Simulation summary

ordered Ta0.5Nb0.5Co2 (P-6m2, #187), ferromagnetic; revPBE (remark: doubtful: it includes the strain energy of another functional's geometry); formation energy: -0.12 eV per atom
Pb2Ru3La (P6/mmm, #191), pressurized to 6 GPa; PBEsol; near-Fermi-level density of states (DOS, window half-width ≈ 0.2 eV): 1.121 states/eV per atom; spin polarization ratio near the Fermi energy: -9.91 %; largest local magnetic moment (spin contribution): 0.160 μ_B
GaAl2N3 (Immm); PBEsol; static k value: 25.3
ordered Ba0.5Ca0.5TiO3 (P4/mmm, #123), +1.5% biaxial strain in (001), no Poisson relaxation; HSE06+D3(BJ); computed smallest direct gap: 3.484 eV
CuAu-I ordered In0.5Ga0.5As; r2SCAN; elastic stiffness constant C33: 99.04 GPa; elastic stiffness constant C44: 46.39 GPa; ν_VRH: 0.262; empirical-model Hv: 5.460 GPa; speed of sound (longitudinal, polycrystalline): 4.542 km/s; polycrystalline shear wave velocity: 2.579 km/s
TiPt2S2Se4, sheet, +1% uniaxial strain along a shortest lattice vector; SCAN (remark: doubtful); ionization potential (IP): 5.89 eV
Nb3Hf5C8 (P4/mmm, #123), +1.5% biaxial strain in (100), no Poisson relaxation; PBEsol; average nearest-neighbour interatomic distance: 2.267 Å; d_min(Nb–first shell): 2.235 Å; distance from niobium to the furthest atom in its first coordination sphere: 2.290 Å
ZnSiO3 (C2/m, #12), uniaxial strain ∥ [010]: +3%, transverse dimensions constant; PBE; average nearest-neighbour interatomic distance: 1.781 Å; d_min(Zn–first shell): 1.937 Å; distance from zinc to the furthest atom in its first coordination sphere: 2.047 Å
Ru3Sr2BaO9 (P4/mmm, #123), uniaxially strained by -1% along [100]; PBE; lattice parameter c: 12.00 Å; calculated density: 6.623 g/cc; average nearest-neighbour interatomic distance: 2.147 Å; d_min(Ba–first shell): 2.817 Å; distance from barium to the furthest atom in its first coordination sphere: 2.901 Å
rhombohedral perovskite NbKO3, uniaxially strained by -1% along [0001]; PBE; static k value: 30.1 [experiment: unstrained NbKO3 (perovskite, Amm2): static permittivity 700 (298 K)]
Al2Ti3Y3C2 (P4mm, #99), (100) in-plane biaxial strain of +1.5%; PBE; average volume per atom: 19.2 Å³ per atom
Al2LuLaO6 (I-42m, #121), (001) in-plane biaxial strain of +3%; r2SCAN; average volume per atom: 10.8 Å³ per atom